Simulation summary

FeI2, sheet, -2.4% biaxial strain in its plane / SevenNet-l3i5 (machine-learned potential) / elastic strain energy -12.79 meV/atom / average in-plane stress (tensile positive) 1.597 N/m
SnSi₃O₈ (#10), -1.5% uniaxial strain parallel to [001] / rigid-ion Morse (force field) / mean atomic volume 9.1 Å^3/atom